r²SCAN run on scandium indium nitride (Sc₂InN) [Cmcm] finished: G = 75 GPa, tensile modulus = 182 GPa
G0W0 with spin-orbit coupling run on Pb₂Mg(BO₃)₂ [C2/c] finished: calculated electronic band gap = 4.4 eV
r²SCAN run on lanthanum nickel gallium silicide (La₂Ni₄GaSi₃) [P4mm] finished: volume per atom = 17 Å³ per atom
HSE run on 10H-SiC [P3m1] finished: calculated electronic band gap = 2.9 eV; vs expt.: SiC (2H, P63mc): band gap = 3.3 eV (indirect)
BEEF-vdW, on RPBE's structures run on molybdenum ruthenium boride (Mo₂RuB₂) [P4/mnc], (101)-oriented surface, slab: large finished: energy of adsorption Ead of hydrogen at the BEEF-vdW level = -0.54 eV
r²SCAN run on HfCoPb intermetallic [F-43m], no spin finished: crystal density = 12.58 g/cm^3, cohesive energy (E_coh) = 4.68 eV atom⁻¹, density of states at the Fermi energy = 1.566 per eV per atom
DD-r2SCANH with spin-orbit coupling run on lead titanium oxide (Pb₃TiO₅) [P2₁] finished: excess of the smallest direct bandgap over the fundamental bandgap at the DD-r2SCANH level = 0.26 eV
r2SCAN+rVV10 run on Ti₈ON₃ [C2/m] finished: formation energy = -1.6 eV atom⁻¹
the study of a defect (r2SCAN, against HSE06's band edges) run on zinc-blende GeSi [F-43m], Fe on Si's site finished: defect formation energy E_f (EF at midgap, most favorable chemical potentials) = 2.91 eV
r²SCAN run on Np3Si5 [P-62m] finished: calculated electronic band gap = 0.0 eV
r²SCAN run on Ag3Ge5P6 [I-43m], (411) surface (remark: perhaps lowered by a distortion) finished: γ_surf = 0.9 J m-2
r2SCAN+D4 run on copper tantalum sulfide (CuTa₂S₄) [P3m1] finished: bulk modulus = 67 GPa
HSE run on lanthanum molybdenum oxide (LaMoO₄) [C2/c] finished: calculated minimum direct band gap = 1.42 eV, crystal density = 6.05 g/cm^3, energy relative to competing phases = 19 meV/atom
r²SCAN run on indium titanium nitride (InTi₃N₂) [P6₃/mmc], (10-12)-oriented surface finished: γ_surf = 1.7 J m-2
a learned potential, on slabs that it relaxed and DFT didn't run on copper indium selenide (CuIn₃Se₅) [P1] finished: average surface energy of the equilibrium crystal shape from slabs relaxed with a machine-learned potential rather than DFT = 0.64 J m-2, surface area share of the dominant form in the equilibrium morphology (slabs relaxed by ML potential, not DFT) = 16 %, flatness of the Wulff construction from slabs optimized with a machine-learned interatomic potential and not with DFT = 1.05, elongation of the Wulff construction from slabs optimized with a machine learning interatomic potential but not with DFT = 1.26, sphericity Ψ of the Wulff construction from slabs optimized with a machine-learned interatomic potential and not with DFT = 0.943
DD-RSH-CAM with spin-orbit coupling run on magnesium cadmium sulfide (MgCd₃S₄) [Pmn2₁] finished: calculated electronic band gap = 3.5 eV
HSE run on rhombohedral Bi₂Te₃ finished: calculated minimum direct band gap = 0.70 eV; vs expt.: smallest direct gap = 0.18 eV
r2SCAN+rVV10 run on magnesium cadmium selenide (Mg₄CdSe₅) [Cmc2₁] finished: G = 16 GPa, tensile modulus = 44 GPa
GGA-PBEsol run on Hf6C5N [C2/m] finished: bulk modulus = 256 GPa
r²SCAN run on titanium niobium carbide (Ti₃NbC₄) [Cmmm], (201)-oriented surface finished: γ_surf = 1.6 J m-2
HSE run on Ag₂GeO₃ [P2₁2₁2₁] finished: volume per atom = 15 Å³ per atom
r²SCAN run on NdRhGe [Pnma], (101) surface finished: r²SCAN adsorption energy of H₂O = -0.93 eV, r²SCAN adsorption energy of NH₃ = -0.79 eV, adsorption energy of H₂O relative to that of NH₃ at the r²SCAN level = -0.138 eV
GGA-PBEsol run on silver gallium aluminum antimonide (AgGa₇Al₈Sb₁₆) [P1] finished: bulk modulus = 52 GPa
r²SCAN run on lanthanum yttrium sulfide (LaY₃S₆) [P2₁/m], (20-1)-oriented surface finished: γ_surf = 0.7 J m-2